Simulation summary

With DFT-PBEsol, we obtain for tetragonal TiZr2HfO8 (space group P-4m2, no. 115) a mean electron effective mass of 1.23 electron masses.